First-principles data

MACE-MPA-0 (machine-learned potential) run on VS2, sheet, on the lattice of SnS2 finished: lowest optical phonon at the zone centre (negative if imaginary) = -94.44 cm⁻¹
PET-OMat-S (machine-learned potential) run on GaTaSe4 (Cmmm, no. 65) finished: lowest optical phonon at the zone centre (negative if imaginary) = -90.56 cm⁻¹
DFT-PBE run on Al2B3N4P (Imm2, no. 44), applied [001]–[100] shear of +3.38% finished: lowest optical phonon at the zone centre (negative if imaginary) = 209.5 cm⁻¹
GFN1-xTB (tight binding) run on GeSi5 (I-4m2, no. 119), under biaxial strain of -1% in the (110) plane finished: lowest optical phonon at the zone centre (negative if imaginary) = 94.24 cm⁻¹
PET-OMAD-S (machine-learned potential) run on Hf3CN2 (P2/m, no. 10) finished: lowest optical phonon at the zone centre (negative if imaginary) = 108.8 cm⁻¹
DFT-PBEsol run on PbGe3O8 (Cmmm) finished: lowest optical phonon at the zone centre (negative if imaginary) = 90.53 cm⁻¹
SevenNet-0 (machine-learned potential) run on Fe2CoNi (Pmm2, no. 25) finished: lowest optical phonon at the zone centre (negative if imaginary) = 70.00 cm⁻¹
DFT-PBEsol run on LaYO3 (P3m1, no. 156), uniaxial strain ε = -0.75% along [0001] finished: lowest optical phonon at the zone centre (negative if imaginary) = 120.8 cm⁻¹
PET-MAD-S 1.6 (machine-learned potential) run on Al4PSb2As (Pmm2, no. 25), under an applied pressure of 2 GPa finished: lowest optical phonon at the zone centre (negative if imaginary) = 62.76 cm⁻¹
PBE+D3(BJ) run on ordered Ge0.9Si0.1 (I-4m2, no. 119), applied [100]–[001] shear of +0.75% finished: lowest optical phonon at the zone centre (negative if imaginary) = 60.85 cm⁻¹
PET-MAD-S 1.6 (machine-learned potential) run on δ-AuSn (P63/mmc, no. 194), uniaxial strain ε = -1% along [11-20] finished: lowest optical phonon at the zone centre (negative if imaginary) = 46.08 cm⁻¹
revPBE run on InBP2 (P-4m2, no. 115) finished: lowest optical phonon at the zone centre (negative if imaginary) = 117.6 cm⁻¹